{"compound": "Ga2AlPSb2", "space_group": "I-4m2, #119", "method": "DFT (LDA)", "energy of formation [eV per atom]": 0.1}
{"compound": "potassium gallium fluoride (KGa2F7)", "space_group": "Cmmm, #65", "method": "ωB97X", "calculated smallest direct gap [eV]": 11.77}
{"compound": "barium lanthanum tantalum selenide (Ba2LaTaSe6)", "space_group": "R-3, #148", "method": "DSH", "calculated smallest direct gap [eV]": 1.610}
{"compound": "Ca-Mg-In compound CaMgIn", "space_group": "P4/nmm, #129", "system": "P = 2 GPa", "method": "DFT (LDA)", "density of states within about 0.2 eV of the Fermi level [states/eV per atom]": 0.411}
{"compound": "Ca4N2HI", "space_group": "R-3m, #166", "method": "DFT-PBEsol", "mean electron mass [electron masses]": 0.70}
{"compound": "ordered Hg0.5Zn0.5GeBi2", "space_group": "I-4, #82", "method": "DFT-r2SCAN", "volume [Å³ per atom]": 33}
{"compound": "barium copper silver oxide (Ba2Cu3AgO4)", "space_group": "C2/m, #12", "system": "P = 4.5 GPa", "method": "PET-OMat-S (machine-learned potential)", "lowest optical phonon at the zone centre (negative if imaginary) [cm⁻¹]": 28.26}
{"compound": "In2BiSbSe4", "space_group": "P2/m, #10", "system": "+1.6% (001) biaxial strain", "method": "vdW-DF2", "energy relative to the unstrained cell [meV/atom]": 2.781, "mean in-plane stress, positive in tension [GPa]": 0.846}